DFT results

ordered Ga₀.₇₅Al₀.₂₅P (No. 215), point defect Ba_Ga, atomically ordered alloy | r2SCAN meta-GGA | distance from the Ba atom to its nearest neighbour, P (charge +1) 2.78 Å | displacement of the Ba atom from the lattice site (charge +1) 0.90 Å | distance from the Ba atom to its nearest neighbour, P (charge 0) 2.85 Å | displacement of the Ba atom from the lattice site (charge 0) 0.79 Å | distance from the Ba atom to its nearest neighbour, P (charge -1) 2.89 Å | displacement of the Ba atom from the lattice site (charge -1) 0.53 Å